At the HSE level, a (010)-oriented laurionite-type SrHOI surface (10.5 Å thick) shows an E_vac − E_VBM of 5.88 eV.
According to r²SCAN, a 2D sheet of cobalt trichloride has an E_vac − E_VBM of 7.10 eV.